Calculated properties

Sc$_4$As$_3$Se in Cmmm, #65; DFT-HSE06; formation energy: -1.70 eV/atom
Au$_5$Sn in C2, #5; MS-B86bl (remark: doubtful: it includes the strain energy of another functional's geometry); formation energy: -0.07 eV/atom [experiment: Au5Sn (ζ′, hcp, R32): formation enthalpy -34.8 kJ/mol]
ordered Cd$_{0.8}$Hg$_{0.2}$S in I-4m2, #119; DFT (LDA); volume: 24.2 Å³/atom
Sr$_2$Sc$_2$O$_5$ in C2/m, #12, under 5 GPa; DFT-HSE06; computed smallest direct gap: 5.098 eV